Calculated properties

At the DFT-r2SCAN level, SnCdS2 (R-3m) shows a total magnetic moment per atom of 0.00 μ_B/atom.

According to r²SCAN+rVV10, CBr3F (Pnma) has a volume of 25.2 Å^3/atom.

At the r²SCAN+rVV10 with independent particles and HSE06's gap, at 589 nm level, Eu2H3S3Cl (Pm) (gap: HSE06, wavelength: 589, thickness: 500) shows a refractive index at 589 nm of 2.10 and a double refraction for 589 nm light of 0.067.

At the DFT-r2SCAN level, TaInSr2O6 (I4/m) shows a total magnetic moment per atom of 0.00 μ_B/atom.